{"formula": "GeSe in the amorphous state", "case": "reaction Ge-Se + HF → Ge-F + H-Se of one molecule with one Ge-Se bond, at one 2.37 Å bond picked for a low transition state, with the attacked Ge bonded to 2 Se and 2 Ge, and the leaving Se to 2 Ge at an angle of 113° to the bond, with the molecule beside it, before it reacts", "xc": "r²SCAN+rVV10", "remark": "a learned potential made the glass", "distance of the departing selenium atom from the attacked germanium atom [Å]": 2.41, "Ge–F distance (attacked atom to the molecule's F) [Å]": 3.25, "distance d(F–H) between the molecule's F and the H being transferred [Å]": 0.98, "distance between the leaving Se and the transferred H [Å]": 2.05}